[DFT (r2SCAN)] the (42-61) twin boundary in WC-type WC (remark: not checked against measurements; a lower structure may exist): work of decohesion to relaxed, pristine free surfaces = 4.35 J/m^2
[r²SCAN+rVV10] (Lu, Ta) co-doped monoclinic HfO2 (P21/c) with 6.25% Lu and 6.25% Ta on the cation sites, fully relaxed, single Hf28Lu2Ta2O64 SQS: mean BEC of Lu = 3.86 e, mean BEC of Hf = 5.15 e, mean BEC of Ta = 6.20 e, mean BEC of O = -2.57 e
[LAK on r²SCAN geometries] amorphous Ga-Zn mixed oxide with a molar Ga-to-Zn ratio of 1:1, O atom (bonded to 2 Ga and 2 Zn; 3.00 Å from the defect) at an O vacancy holding one H (charge -1; as H on metal; the missing O was bonded to 1 Ga and 3 Zn; nearest metals Ga at 1.5 Å, Zn at 1.7 Å, Zn at 1.8 Å, Zn at 2.0 Å and Ga at 3.3 Å) (remark: such values missed their lab check; a learned potential made the glass; metals trap two of the electrons, and in HSE06 such forms are almost never as stable as charge +1): nuclear quadrupole coupling constant C_Q of ¹⁷O = -2.61 MHz
[transition-state theory on rev-vdW-DF2//r²SCAN+rVV10] hydroxylated monoclinic HfO2(001), with 7.6 bridging OH per nm², reaction O-H* + WF6 → O-WF5* + HF (first ligand exchange), periodic cell with a 1.06 nm² cross section (remark: r2SCAN+rVV10 missed its lab check on barriers; a barrierless path may exist; other bonds change too; the saddle may be that of another motion): log10 of the rate constant of crossing the barrier in s⁻¹ (from an intermediate, 400 °C) = 5.8
[transition-state theory with Eckart tunneling on r²SCAN-D4//ωB97X-D3(BJ)] gas-phase oxidative addition WCp2 + CH4 → WH(CH3)Cp2 (remark: the same calculation in ωB97M-V missed its lab check on rates; needs a change of spin, so may be far slower; may be far slower at low pressure; a path in another spin may be far faster; strong spin-orbit coupling is left out): log10 k_HPL (triplet pathway, T = 100 °C, k in cm³/molecule/s) = -34.5, log10 k_HPL (triplet pathway, T = 200 °C, k in cm³/molecule/s) = -29.8, log10 k_HPL (triplet pathway, T = 300 °C, k in cm³/molecule/s) = -26.7, log10 k_HPL (triplet pathway, T = 400 °C, k in cm³/molecule/s) = -24.5
[DFT (r2SCAN)] amorphous In-Zn mixed oxide with a molar In-to-Zn ratio of 5:1, Zn atom (bonded to 4 O at 1.92 to 2.00 Å), non-defective cell, melt-quench realization 2 (remark: such values missed their lab check; a learned potential made the glass): C_Q(⁶⁷Zn) = -20.9 MHz, EFG asymmetry parameter η = 0.26
[RPBE//rev-vdW-DF2] conversion of PtCl2(CO)2(g) + 2 SiH4(g) into PtSi(s) + SiCl2(g) + 2 CO(g) + 4 H2(g) (remark: this method missed its lab check, putting depositions too far uphill): electronic energy change of the reaction, ΔE = -0.13 eV, Gibbs free energy change at 200 °C for gaseous reactants and products each at 1 bar = -2.78 eV, Gibbs free energy change at 300 °C for gaseous reactants and products each at 1 bar = -3.28 eV, Gibbs free energy change at 400 °C for gaseous reactants and products each at 1 bar = -3.78 eV
[DFT (LDA)] perovskite-type BaZrO3, (111) layer biaxially strained by +2%, R-3c space group (remark: not checked against measurements): strain energy E_strain relative to the zero-stress cell = 50.5 meV per formula unit, average biaxial stress (+ tensile, − compressive) = 5.9 GPa
[DFT (r2SCAN)] an O vacancy near the interface of amorphous ZrO2 on amorphous Al2O3, 5.4 Å into the amorphous ZrO2 from interface 1, at a site bonded to 3 Zr, Fermi level at the VBM of amorphous ZrO2, against O2 molecules (remark: one site in one model; not checked against measurements): ΔEf, charge state +1 = 2.69 eV, ΔEf, charge state 0 = 6.03 eV
[LAK on r²SCAN geometries] non-crystalline InGaZnO4, Zn atom (bonded to 5 O; 3.44 Å from the defect) at interstitial H (charge -1; as H on metal; nearest metals Zn at 1.7 Å, Ga at 1.9 Å, In at 3.0 Å, In at 3.3 Å and Zn at 3.4 Å) (remark: such values missed their lab check; a learned potential made the glass; usually not the lowest form at this charge): C_Q(⁶⁷Zn) = 21.8 MHz
[TASK on r²SCAN+rVV10 geometries] ferroelectric Pca2_1 Hf0.5Zr0.5O2(001) film sandwiched between Mo(110) electrodes under short-circuit conditions, 8 cation planes thick, ordered alloy, bcc Mo strained to fit the film, abrupt single-domain model, polarization counted from cubic fluorite, with 1/2 O added and 1/2 H added for each outermost cation at its top interface, polarized toward the top interface (remark: the same calculation in HSE06 missed its lab check): n-type SBH (polarization away from the interface) = 1.92 eV, Schottky barrier for electrons ΦBn (P toward the contact) = 1.79 eV, Φp (P pointing away from the interface) = 3.42 eV, hole injection barrier at the electrode to which the polarization points = 3.54 eV
[B2GP-PLYP-D3(BJ)//ωB97X-D3(BJ)] gas-phase ion-pair formation e⁻ + ZnH(NEtMe) → Zn(NEtMe)⁺ + H⁻ + e⁻ (remark: not checked against measurements): thermochemical threshold at 0 K = 10.07 eV
[transition-state theory on RPBE with r²SCAN+rVV10's prefactor] Ir/Ir(111), single adatom at a B-type step with alternating Ir and Ta edge atoms (remark: the same calculation in r2SCAN+rVV10 missed its lab check on barriers; the added element's arrangement is assumed; the prefactor is assumed, and may be tenfold off): kex,down per path (T = 25 °C) = 1300 s⁻¹, kex,down per path (T = 100 °C) = 97000 s⁻¹, kex,down per path (T = 250 °C) = 1.3e+07 s⁻¹, kex,down per path (T = 400 °C) = 2e+08 s⁻¹
[optB88-vdW//r²SCAN+rVV10] bare TiN(100), reaction aniline → C6H6N* + H* (by C-H scission, on the surface's metal atoms), 1.16 nm² cell (remark: not checked against measurements): reaction energy from the separated reactants to the adsorbed products, with the surface annealed = -0.39 eV
[transition-state theory on optB88-vdW//r²SCAN+rVV10] clean Mo(110), reaction [C4H7O]* + Mo(cht)(CO)3 → [C4H7O]Mo(cht)(CO)2* + CO (Mo(cht)(CO)3 = tricarbonyl(cycloheptatriene)molybdenum) at a full inhibitor layer of butanal (bound by butanal → C4H7O* + ½ H2; 5.9 per nm²), less one molecule per cell,, 1.54 nm² slab cell, gas phase at 10 Pa (remark: not checked against measurements; a spectator ligand has slipped on or left its metal; an unconfirmed saddle; with estimated vibrations): Arrhenius Ea of the reaction from the adsorbed state at 250 °C = 2.82 eV, log k (base 10, k in s⁻¹) for the surface reaction from the adsorbed state at 250 °C = -17.5, log10(k_rev/s⁻¹) at 250 °C = 1.0, log10 of the reaction probability at 250 °C = -28.8
[ωB97M-V//ωB97X-D3(BJ)] gaseous TaFCl, name: chlorofluorotantalum (remark: not checked against measurements; a ground state's spin is unsure): vertical ionisation energy (VIE) = 8.28 eV, adiabatic IP = 7.85 eV, EA (vertical) = 1.58 eV, adiabatic electron affinity = 1.60 eV, vertical photodetachment energy of the anion = 1.66 eV
[transition-state theory with Eckart tunneling on ωB97M-V//ωB97X-D3(BJ)] gas-phase oxidative addition of CH3CH2I to PtCl2(CO) to form Pt(C2H5)Cl2I(CO) (remark: this method missed its lab check on rates; may be far slower at low pressure; the pair may be trapped as a complex; backside and radical paths weren't searched): base-10 logarithm of the limiting high-pressure rate constant k∞ in cm³ molecule⁻¹ s⁻¹ at 100 °C = -16.2, base-10 logarithm of the limiting high-pressure rate constant k∞ in cm³ molecule⁻¹ s⁻¹ at 200 °C = -15.9, base-10 logarithm of the limiting high-pressure rate constant k∞ in cm³ molecule⁻¹ s⁻¹ at 300 °C = -15.7, base-10 logarithm of the limiting high-pressure rate constant k∞ in cm³ molecule⁻¹ s⁻¹ at 400 °C = -15.6
[hybrid DFT (HSE06)] A-La2O3, O–O complex (O_i–O_i), most stable geometry for each charge state (remark: not checked against measurements): E(-2/-4) - E_VBM = 2.05 eV, d(ET − EV)/dp, -2/-4 level = 27 meV/GPa, pressure coefficient of the (-2/-4) transition level relative to the conduction band, as depth below the CBM = -22 meV/GPa
[transition-state theory on HSE06-D3(BJ)//r²SCAN+rVV10 with a ωB97M-V cluster correction] Cl-passivated Si(001)-(2×1) with +1.5% biaxial in-plane strain, reaction H(g) + Cl* → HCl(g) (abstraction by a radical) at a surface Si atom, 2.44 nm² slab cell (remark: r2SCAN+rVV10 missed its lab check on barriers): log10 of the number of barrier crossings per second per free site from the gas at 1 Torr, 400 °C = 2.0, log10 of the number of barrier crossings per second per free site from the gas at 1 Torr, 600 °C = 3.0, log10 of the number of barrier crossings per second per free site from the gas at 1 Torr, 800 °C = 3.6, log10 of the number of barrier crossings per second per free site from the gas at 1 Torr, 1000 °C = 4.0
[DFT (r2SCAN)] B20 CoSi(001) / 7 atomic planes of Ta-terminated rock-salt TaN(111) / B20 CoSi(001) junction, stack listed bottom to top, 5:12:5 surface unit cells, maximum strain 2.7%, twist between close-packed rows of successive crystals 7° then 7° (remark: an idealized interface): net Bader charge per unit area on the bottom CoSi layer = -5.0 e/nm², net charge per unit area of the TaN from Bader analysis = 9.9 e/nm², net Bader charge per unit area on the top CoSi = -4.9 e/nm²
[B2GP-PLYP-D3(BJ)//ωB97X-D3(BJ)] gas-phase dissociative ionization e⁻ + WO2(OMe) → WO(OMe)⁺ + O + 2 e⁻ (remark: not checked against measurements; a ground state's spin is unsure): thermochemical threshold at 0 K = 14.98 eV
[LDA on r²SCAN+rVV10 geometries] unsupported monoclinic θ-Al2O3(100) film (C2/m, 6 cation layers), orientation referred to a 11.8 Å × 2.9 Å × 5.6 Å cell, 2×1 periodic cell, after adsorption of 2 H2O per 33 Å² on each face (remark: not checked against measurements): total energy referenced to the bulk alpha phase (corundum structure, R-3c) and isolated H2O molecules (T = 0 K) = 96.1 meV per cation, energy of the crystal that it was cut from relative to the bulk α (corundum, R-3c) phase = 127.8 meV per cation
[r²SCAN+rVV10] Cu(111) with an adatom, added Cu atom (originally bonded to 3 Cu) carrying 2 acac, lateral cell area of 1.37 nm² (remark: crowded by its periodic images): Bader charge on Cu = 0.65 e, total net charge on the ligands (Bader) = -1.41 e, outward relaxation of the Cu atom = 0.07 Å, smallest bond length linking the copper atom to the surface = 2.39 Å, CN of Cu to the surface (remaining bonds, excluding ligands) = 3
[DFT (r2SCAN)] Al [Fm-3m], in compression along [111], other stresses relaxed: d(Al–Al) of the most stretched bond at a compressive strain of 10% = 2.939 Å, d(Al–Al) of the most stretched bond at a compressive strain of 12% = 2.980 Å
[HISS] an O vacancy with added H near the interface of amorphous Al2O3 on amorphous SiO2, 0.6 Å into the amorphous Al2O3 from interface 1 (remark: one site in one model; a lower structure may be missing; the passivant doesn't stay bonded at the defect; includes a wider rearrangement of the stack; an unsure charge correction; its depth differs with its charge; not checked against measurements): energy required to remove the H atom to a free atom, with the Fermi level at the VBM of amorphous Al2O3 = 5.39 eV
[PBE0-D3(BJ)//ωB97X-D3(BJ)] the gas-phase dissociative electron attachment e⁻ + HfCp2F2 → HfCpF2⁻ + Cp (remark: not checked against measurements): thermochemical threshold at 0 K = 3.44 eV
[r²SCAN + Landauer transport] hcp Ru Σ7 (21-30)[0001] symmetric tilt GB with Zn at the boundary, occupying Ru lattice sites, 3.28 solutes per nm² (remark: this method missed its lab check on pure metals' clean boundaries; may not be converged): increase in resistance-area product over the clean boundary = 0.219 fΩ m², RA = 0.795 fΩ m², mean reflection coefficient for electrons = 53.8 %, areal Landauer conductance = 0.6766 ×10¹⁵ S/m²
[transition-state theory on r²SCAN+rVV10] clean W(110), reaction Ru(tmm)(CO)3 → Ru(CO)3* + tmm* (Ru(tmm)(CO)3 = tricarbonyl(trimethylenemethane)ruthenium), 1.13 nm² slab cell, gas phase at 10 Pa (remark: this method missed its lab check on sticking probabilities; a higher saddle may lie on the way; the adsorbed molecule has a nearly broken bond; with estimated vibrations): log10(A / s⁻¹) for the reaction from the adsorbed state at 250 °C = 13.5, log k (base 10, k in s⁻¹) for the surface reaction from the adsorbed state at 250 °C = 3.3
[ωB97X-D3(BJ)] gaseous GaH3(OH2), name: aquatrihydridogallium: widest H–Ga–O angle = 100 degrees
[LAK on r²SCAN geometries] amorphous In-Ga mixed oxide with a molar In-to-Ga ratio of 1:1, O atom (neighbours Ga at 1.87 Å (which has 3 O), Ga at 1.88 Å (4 O), In at 2.21 Å (6 O); 2.9 Å from the defect) at an O vacancy (charge +1; the missing O was bonded to 3 In and 1 Ga; nearest metals Ga at 1.8 Å, In at 2.3 Å, In at 2.6 Å, In at 2.7 Å and Ga at 3.6 Å) (remark: a learned potential made the glass; this form is never the stable one in HSE06): site-projected s spin magnetisation (PAW sphere) = 0.007 electrons, p-electron spin moment of the atom within its PAW sphere = 0.062 electrons
[rev-vdW-DF2//r²SCAN+rVV10] hydroxylated wz-ZnO(0001) with 5.6 bridging OH per nm², reaction O-H* + HfCl4 → O-HfCl3* + HCl (first ligand exchange), 1.08 nm² slab cell (remark: not checked against measurements; a more strongly bound state lies off this path; the polar slab has an unscreened field): adsorption energy before reaction, E(adsorbed) − E(separated) = -3.20 eV
[transition-state theory with Eckart tunneling on PW6B95-D3(BJ)//ωB97X-D3(BJ)] vapor-phase ligand metathesis of Ni(CH2CHCH2)2 with AlCl3 giving Ni(CH2CHCH2)Cl and Al(CH2CHCH2)Cl2 (remark: not checked against measurements; in ωB97M-V at 300 °C it's limited by the products' separation, so only an upper bound; a lower saddle may exist; overstated, as the saddle lies below the reactants): base-10 logarithm of the limiting high-pressure rate constant k∞ in cm³ molecule⁻¹ s⁻¹ at 100 °C = -22.3, base-10 logarithm of the limiting high-pressure rate constant k∞ in cm³ molecule⁻¹ s⁻¹ at 200 °C = -19.1, base-10 logarithm of the limiting high-pressure rate constant k∞ in cm³ molecule⁻¹ s⁻¹ at 300 °C = -17.0, base-10 logarithm of the limiting high-pressure rate constant k∞ in cm³ molecule⁻¹ s⁻¹ at 400 °C = -15.5